We ran r2SCAN+U on CdCo2F6 (space group P-31m) and found that its per-atom electron population of the occupied Cd(4d) states is 10, its occupied Cd 4d band center relative to the valence band maximum is -6.49 eV, its per-atom electron population of the occupied Co(3d) states is 7.1, its occupied Co 3d band center relative to the valence band maximum is -2.14 eV, its per-atom electron population of the occupied F(2p) states is 5.8 and its occupied F 2p band center relative to the valence band maximum is -3.97 eV. We ran r2SCAN+rVV10 on BaSrSb4 (space group Pm) and found that its Drude plasma frequency is 0.62 eV, its vF,rms is 3.09 ×10⁵ m/s, its λ × ρ0 is 442 ×10⁻¹⁶ Ω m², its ħω_p,min is 0.40 eV, its Drude plasma energy (maximum over directions) is 0.75 eV and its best-axis ρλ is 330 ×10⁻¹⁶ Ω m². We ran r2SCAN on Sr2Ag4In3Sn (space group P-4m2) and found that its ε1 at 633 nm is -14 and its absorptive part ε2 of the complex permittivity for 633 nm light is 12. When Rh7Sb (space group Fm-3m) is calculated with r2SCAN, the ε1 at 633 nm is -24 and the absorptive part ε2 of the complex permittivity for 633 nm light is 32. We ran r2SCAN on Fe2Co5Ni (space group I4/mmm) and found that its magnetic moment is 1.91 μB/atom. When SrIn6Sn (space group Cmmm) is calculated with r2SCAN, the resistivity–mean free path product along the worst axis is 14.4 ×10⁻¹⁶ Ω m². When CeCm(PO4)2 (space group I-4m2) is calculated with r2SCAN+U, the calculated band gap Eg is 1.91 eV. When Sc2Rh2Zn (space group Immm) is calculated with r2SCAN, the imaginary part of the dielectric constant due to interband transitions at 0.5 eV is 36, the imaginary part of the dielectric constant due to interband transitions at 0.75 eV is 41, the imaginary part of the dielectric constant due to interband transitions at 1 eV is 36, the imaginary part of the dielectric constant due to interband transitions at 1.25 eV is 18, the imaginary part of the dielectric constant due to interband transitions at 1.5 eV is 13 and the imaginary part of the dielectric constant due to interband transitions at 2 eV is 16. We ran r2SCAN on AuZn3 (space group P6_3/mmc) and found that its average Bader volume of Au is 22.0 Å^3 and its average Bader volume of Zn is 14.1 Å^3. When Cr2RhTe6 (space group P-31m) is calculated with r2SCAN+rVV10, the per-atom electron population of the occupied Cr(3d) states is 4.9, the occupied Cr 3d band center relative to the Fermi level is -1.93 eV, the per-atom electron population of the occupied Rh(4d) states is 8.3, the occupied Rh 4d band center relative to the Fermi level is -2.62 eV, the per-atom electron population of the occupied Te(5s) states is 1.8 and the occupied Te 5s band center relative to the Fermi level is -11.14 eV. We ran r2SCAN on FeRuIrGa (space group F-43m) and found that its g(EF) is 0.36 per eV per atom. We ran r2SCAN+rVV10 on RbAg2AuS2 (space group C2/m) and found that its electron effective mass m* along a direction tilted 11° from the reciprocal axis a* is 0.35 m_0 and its effective mass of electrons in the plane perpendicular to that direction is 0.57 m_0. When C13H10N2O8 (space group P-1) is calculated with r2SCAN+rVV10, the energy above the convex hull is 174 meV per atom, the crystal binding energy relative to isolated atoms is 5.26 eV atom⁻¹ and the density is 1.77 g/cm^3. We ran r2SCAN+rVV10 on Na2ErYTe4 (space group P2/m) and found that its average Bader volume of Na is 10.0 Å^3, its average Bader volume of Er is 16.9 Å^3, its average Bader volume of Y is 16.3 Å^3 and its average Bader volume of Te is 48.3 Å^3. We ran r2SCAN+rVV10 on AlC3N3Cl6 (space group P-1) and found that its per-atom electron population of the occupied Al(3p) states is 0.9, its occupied Al 3p band center relative to the valence band maximum is -2.57 eV, its per-atom electron population of the occupied C(2p) states is 1.9, its occupied C 2p band center relative to the valence band maximum is -6.31 eV, its per-atom electron population of the occupied N(2p) states is 3.7 and its occupied N 2p band center relative to the valence band maximum is -4.57 eV. When IrPt (space group P4/nmm) is calculated with r2SCAN, the resistivity–mean free path product along the worst axis is 7.67 ×10⁻¹⁶ Ω m². We ran r2SCAN on Pr2WN4 (space group Fddd) and found that its V/N is 16.7 Å3/atom. When Ca2AgSb (space group Fm-3m) is calculated with r2SCAN+rVV10, the Ca–Ag nearest-neighbor distance is 3.24 Å and the Ca–Sb nearest-neighbor distance is 3.24 Å. When Ca2CuN2 (space group I4/mmm) is calculated with r2SCAN, the ε1 at 633 nm is 3.7 and the absorptive part ε2 of the complex permittivity for 633 nm light is 1.5. When Sc3Au (space group Immm) is calculated with r2SCAN, the density of states at the Fermi energy including spin-orbit interaction is 0.71 per eV per atom. We ran r2SCAN on SrZn5Ga7 (space group Imm2) and found that its per-atom electron population of the occupied Zn(3d) states is 10, its occupied Zn 3d band center relative to the Fermi level is -8.01 eV, its per-atom electron population of the occupied Ga(4s) states is 1.4, its occupied Ga 4s band center relative to the Fermi level is -6.03 eV, its per-atom electron population of the occupied Ga(4p) states is 2.5 and its occupied Ga 4p band center relative to the Fermi level is -4.01 eV. We ran r2SCAN on Pd3Pt3Al2 (space group Pmmm) and found that its R at λ = 450 nm is 61 %, its R at λ = 550 nm is 65 %, its R at λ = 633 nm is 62 % and its R at λ = 650 nm is 61 %. We ran r2SCAN+rVV10 on InPuCl4 (space group C2/c) and found that its ΔEf is -1.96 eV atom⁻¹. We ran r2SCAN+rVV10 on Ba2GaSnS5 (space group Cmc2_1) and found that its Drude plasma frequency is 1.55 eV, its vF,rms is 2.70 ×10⁵ m/s, its λ × ρ0 is 61.1 ×10⁻¹⁶ Ω m², its ħω_p,min is 1.13 eV, its Drude plasma energy (maximum over directions) is 1.99 eV and its best-axis ρλ is 47.0 ×10⁻¹⁶ Ω m². We ran r2SCAN on La12Fe6Zn (space group Immm) and found that its first-neighbor distance r(Fe–Fe) is 2.22 Å, its La–Fe nearest-neighbor distance is 2.83 Å and its La–Zn nearest-neighbor distance is 3.53 Å. We ran r2SCAN on Pd6Ag5Au (space group Cmmm) and found that its imaginary part of the dielectric constant due to interband transitions at 3 eV is 10 and its imaginary part of the dielectric constant due to interband transitions at 5 eV is 4.6. We ran r2SCAN on Y2PdAl8 (space group P4/mmm) (remark: metallic, and in good metals electrons carry most of the heat) and found that its Pugh ratio (K/G) is 1.32, its longitudinal wave velocity is 6.67 km s⁻¹, its transverse sound velocity is 4.10 km s⁻¹, its average elastic wave velocity vm is 4.52 km s⁻¹, its Debye temperature is 509 K and its κ_min is 1.2 W/m-K. When AgMg2InS4 (space group Cm) is calculated with r2SCAN, the shear modulus of elasticity is 17.2 GPa, the Young's modulus E is 46.9 GPa, the Poisson ratio is 0.36, the density is 3.52 g/cm^3, the inverse volume compressibility is 55.2 GPa and the elastic anisotropy index Aᵁ is 0.08. We ran r2SCAN on FeCo4 (space group I4/mmm) and found that its magnetization is 2.20 T and its spin polarization at EF is -67 %. When Fe0.2Co0.8 (alloy) is measured, the saturation moment per atom is 1.95 μB. When La4Te3 (space group C2/m) is calculated with r2SCAN+rVV10, the V/N is 35.6 Å3/atom. When LiCaBiF6 (space group P-31c) is calculated with r2SCAN, the calculated band gap Eg is 5.68 eV. We ran r2SCAN on YRh2P2 (space group P4/nmm) and found that its average Bader charge of Y is 1.78 e, its average Bader charge of Rh is -0.46 e and its average Bader charge of P is -0.43 e.